When an isolated 1.13 nm thick (11-20) slab of hexagonal MoP in P-6m2, hexagonal (7-atomic-layer slab, ordered F adsorption on the top side at a coverage of 5.6 × 10¹⁴ atoms/cm²) is calculated with r2SCAN (remark: magnetic here, unlike the bulk, perhaps spuriously; functionals differ widely on its moments), the maximum magnetic moment per atomic site is 1.38 μB, the minimum local magnetic moment (negative if antiparallel to the largest) is -0.03 μB and the signed sum of atomic magnetic moments in the 15-atom cell is 1.65 μB.

We ran r2SCAN on a freestanding [111]-oriented nanowire, 1 nm in diameter, of cubic ScAl in Pm-3m, cubic (24 atoms/cell, cell formula Al12Sc12) (remark: partly reconstructed from the ideal cut; magnetic here, unlike the bulk, perhaps spuriously) and found that its maximum magnetic moment per atomic site is 0.45 μB, its minimum local magnetic moment (negative if antiparallel to the largest) is -0.13 μB and its signed sum of atomic magnetic moments in the 24-atom cell is 2.37 μB.

We ran r2SCAN on brittle cleavage along a (100) sheet of Cr solutes occupying Ti lattice sites in cubic TiN in Fm-3m, cubic (Cr at 2.79 atoms per nm² = 1 per 4 primitive cells of the plane, no net charge, fracture between atomic planes spaced 2.12 Å, Ti+N-terminated on both sides) and found that its maximum atomic moment m_max at a rigid cleavage opening of 2.2 Å is 2.80 μB and its maximum local magnetic moment at large rigid separation is 2.84 μB.

We ran r2SCAN on (110) cleavage of tetragonal VAl3 in I4/mmm, tetragonal (D0₂₂ structure, non-symmetric cleavage between layers 1.32 Å apart (Al termination vs V,Al termination)) (remark: r2SCAN probably overstates the clean faces' magnetism) and found that its maximum atomic moment m_max at a rigid cleavage opening of 3.6 Å is 2.09 μB and its maximum local magnetic moment at large rigid separation is 2.08 μB.

When a free-standing 0.63 nm diameter [111] nanowire of Nb3Al in Pm-3n (16 atoms per repeat, as Al4Nb12) is calculated with r2SCAN (remark: partly reconstructed from the ideal cut; magnetic here, unlike the bulk, perhaps spuriously; functionals differ widely on its moments; its moments gain little, and may vanish with more k-points), the maximum magnetic moment per atomic site is 0.29 μB, the minimum local magnetic moment (negative if antiparallel to the largest) is -0.20 μB and the signed sum of atomic magnetic moments in the 16-atom cell is 0.04 μB.

We ran r2SCAN on a freestanding [001]-oriented nanowire, 0.76 nm in diameter, of orthorhombic Ni2Si in Pnma, orthorhombic (30 atoms/cell, cell formula Ni20Si10) (remark: magnetic here, unlike the bulk, perhaps spuriously) and found that its maximum magnetic moment per atomic site is 0.34 μB, its minimum local magnetic moment (negative if antiparallel to the largest) is -0.02 μB and its signed sum of atomic magnetic moments in the 30-atom cell is 2.26 μB.

When a freestanding [100]-oriented nanowire, 0.63 nm in diameter, of tetragonal Ru2Al3 in I4/mmm, tetragonal (7 atoms/cell, cell formula Al4Ru3) is calculated with PBEsol on rescaled r²SCAN geometries (remark: its moments gain little, and may vanish with more k-points), the maximum magnetic moment per atomic site is 0.06 μB, the minimum local magnetic moment (negative if antiparallel to the largest) is 0.00 μB and the signed sum of atomic magnetic moments in the 7-atom cell is 0.18 μB.